rhombohedral lanthanum aluminate, Sn$_{\mathrm{Al}}$ | HSE (remark: a further charge may be stable; this method missed its lab check) | maximum stable charge state 1 e | lowest stable net charge 0.00 e
rutile tin dioxide (P4$_2$/mnm, No. 136), Cl$_{\mathrm{i}}$ | DD-RSH-CAM (remark: a lower state may be missing; a further charge may be stable; this method missed its lab check) | maximum stable charge state 3 e | lowest stable net charge -1 e
CuAu-ordered Ga$_{0.5}$Al$_{0.5}$As, Au$_{\mathrm{i}}$, alloy with an ordered atomic arrangement | DD-RSH-CAM (remark: a lower state may be missing; this method missed its lab check) | maximum stable charge state 1 e | lowest stable net charge -1 e
beta-molybdenum disilicide (P6$_2$22, No. 180), P$_{\mathrm{i}}$ | DD-RSH-CAM (remark: a lower state may be missing; a further charge may be stable; this method missed its lab check) | maximum stable charge state 0.00 e | lowest stable net charge -1 e
3C-SiC (F-43m), Y on Si's site | HSE (remark: not checked against measurements) | maximum stable charge state 1 e | lowest stable net charge -1 e
periclase (magnesium oxide), P$_{\mathrm{O}}$ | r2SCAN with HSE06 band edges (remark: a further charge may be stable; this method missed its lab check) | maximum stable charge state 5 e | lowest stable net charge -1 e
anatase TiO2 (I41/amd), Au on Ti's site | r2SCAN with HSE06 band edges (remark: a further charge may be stable) | maximum stable charge state 1 e | lowest stable net charge -3 e
Pb2ZrTiO6 (R3m), Ga on Zr's site | DD-RSH-CAM (remark: this method missed its lab check) | maximum stable charge state 1 e | lowest stable net charge -1 e
cubic strontium titanate (Pm$\bar{3}$m, No. 221), As$_{\mathrm{i}}$ | DD-RSH-CAM (remark: a lower state may be missing; this method missed its lab check) | maximum stable charge state 5 e | lowest stable net charge -1 e
1T-hafnium disulfide, Y$_{\mathrm{Hf}}$ | DD-RSH-CAM (remark: this method missed its lab check) | maximum stable charge state 0.00 e | lowest stable net charge -1 e
h-boron nitride, Ni$_{\mathrm{i}}$ | DD-RSH-CAM (remark: a lower state may be missing; this method missed its lab check) | maximum stable charge state 2 e | lowest stable net charge -2 e
2H-tungsten diselenide (P6$_3$/mmc, No. 194), B$_{\mathrm{Se}}$ | HSE | maximum stable charge state 0.00 e | lowest stable net charge -1 e